Compound, Space group, Functional, Result
TcHF6, P-1, r²SCAN+rVV10, average partial charge on technetium by Bader partitioning 2.71 e; average partial charge on hydrogen by Bader partitioning 0.75 e; average partial charge on fluorine by Bader partitioning -0.58 e
VKCsCl6, Cm, r²SCAN+U+rVV10, average partial charge on cesium by Bader partitioning 0.87 e; average partial charge on potassium by Bader partitioning 0.90 e; average partial charge on vanadium by Bader partitioning 1.95 e; average partial charge on chlorine by Bader partitioning -0.62 e
NiLaSi, P213, DFT-r2SCAN, average partial charge on lanthanum by Bader partitioning 1.43 e; average partial charge on nickel by Bader partitioning -1.01 e; average partial charge on silicon by Bader partitioning -0.41 e
GaSc6As2Se3, C2/m, DFT-r2SCAN, average partial charge on scandium by Bader partitioning 1.62 e; average partial charge on gallium by Bader partitioning -1.81 e; average partial charge on arsenic by Bader partitioning -1.79 e; average partial charge on selenium by Bader partitioning -1.44 e
IrRh2Y3, P4/mmm, DFT-r2SCAN, average partial charge on yttrium by Bader partitioning 1.64 e; average partial charge on rhodium by Bader partitioning -1.56 e; average partial charge on iridium by Bader partitioning -1.80 e
CrKF4, Cmcm, r²SCAN+U, average partial charge on potassium by Bader partitioning 0.91 e; average partial charge on chromium by Bader partitioning 2.09 e; average partial charge on fluorine by Bader partitioning -0.75 e
In3RhY3Ge2, P-62m, DFT-r2SCAN, average partial charge on yttrium by Bader partitioning 1.61 e; average partial charge on rhodium by Bader partitioning -1.40 e; average partial charge on indium by Bader partitioning -0.08 e; average partial charge on germanium by Bader partitioning -1.60 e
Cd3GeO5, P4/nmm, DFT-r2SCAN, average partial charge on cadmium by Bader partitioning 1.30 e; average partial charge on germanium by Bader partitioning 2.42 e; average partial charge on oxygen by Bader partitioning -1.27 e
Ga2Zr5Si, I4/mcm, DFT-r2SCAN, average partial charge on zirconium by Bader partitioning 1.05 e; average partial charge on gallium by Bader partitioning -1.60 e; average partial charge on silicon by Bader partitioning -2.05 e
Al(NO3)(SeO4)·7H2O, P-1, r²SCAN+rVV10, average partial charge on nitrogen by Bader partitioning 0.90 e; average partial charge on hydrogen by Bader partitioning 0.66 e; average partial charge on aluminum by Bader partitioning 2.62 e; average partial charge on selenium by Bader partitioning 2.97 e; average partial charge on oxygen by Bader partitioning -1.12 e
Li4NAt, Pbcm, DFT-r2SCAN, average partial charge on lithium by Bader partitioning 0.87 e; average partial charge on nitrogen by Bader partitioning -2.52 e; average partial charge on astatine by Bader partitioning -0.95 e
SnRh2SrSb, P4/nmm, DFT-r2SCAN, average partial charge on strontium by Bader partitioning 1.41 e; average partial charge on rhodium by Bader partitioning -0.84 e; average partial charge on tin by Bader partitioning 0.27 e; average partial charge on antimony by Bader partitioning 0.01 e
Na5KP2, Immm, r²SCAN+rVV10, average partial charge on potassium by Bader partitioning 0.77 e; average partial charge on sodium by Bader partitioning 0.75 e; average partial charge on phosphorus by Bader partitioning -2.26 e
La2AuIn7, P4mm, DFT-r2SCAN, average partial charge on lanthanum by Bader partitioning 1.48 e; average partial charge on gold by Bader partitioning -1.28 e; average partial charge on indium by Bader partitioning -0.24 e
Au6RhMg2, C2/m, DFT-r2SCAN, average partial charge on magnesium by Bader partitioning 1.64 e; average partial charge on rhodium by Bader partitioning -0.44 e; average partial charge on gold by Bader partitioning -0.47 e
LaRuRh2B, P4/mmm, DFT-r2SCAN, average partial charge on lanthanum by Bader partitioning 1.44 e; average partial charge on ruthenium by Bader partitioning -0.31 e; average partial charge on rhodium by Bader partitioning -0.45 e; average partial charge on boron by Bader partitioning -0.23 e
portlandite (CaO2H2), -, r²SCAN+rVV10, average partial charge on calcium by Bader partitioning 1.62 e; average partial charge on oxygen by Bader partitioning -1.37 e; average partial charge on hydrogen by Bader partitioning 0.56 e
Pt3PdAg2S8, P2/m, DFT-r2SCAN, average partial charge on silver by Bader partitioning 0.45 e; average partial charge on palladium by Bader partitioning 0.57 e; average partial charge on platinum by Bader partitioning 0.48 e; average partial charge on sulfur by Bader partitioning -0.37 e
Mg2ZnMoO6, R3, DFT-r2SCAN, average partial charge on magnesium by Bader partitioning 1.77 e; average partial charge on zinc by Bader partitioning 1.32 e; average partial charge on molybdenum by Bader partitioning 2.84 e; average partial charge on oxygen by Bader partitioning -1.28 e
CuPtSc2, Fm-3m, DFT-r2SCAN, average partial charge on scandium by Bader partitioning 1.60 e; average partial charge on platinum by Bader partitioning -2.27 e; average partial charge on copper by Bader partitioning -0.94 e
BaMnCO3F2, P63/m, r²SCAN+U, average partial charge on barium by Bader partitioning 1.73 e; average partial charge on manganese by Bader partitioning 1.58 e; average partial charge on carbon by Bader partitioning 2.38 e; average partial charge on oxygen by Bader partitioning -1.34 e; average partial charge on fluorine by Bader partitioning -0.84 e
La4SiAsTe2, P2/m, r²SCAN+rVV10, average partial charge on lanthanum by Bader partitioning 1.58 e; average partial charge on silicon by Bader partitioning -1.91 e; average partial charge on arsenic by Bader partitioning -1.76 e; average partial charge on tellurium by Bader partitioning -1.33 e
C30H18N6, P-1, r²SCAN+rVV10, average partial charge on carbon by Bader partitioning 0.20 e; average partial charge on hydrogen by Bader partitioning 0.08 e; average partial charge on nitrogen by Bader partitioning -1.26 e
Mg3GeTe4, I-42m, r²SCAN+rVV10, average partial charge on magnesium by Bader partitioning 1.60 e; average partial charge on germanium by Bader partitioning 0.51 e; average partial charge on tellurium by Bader partitioning -1.33 e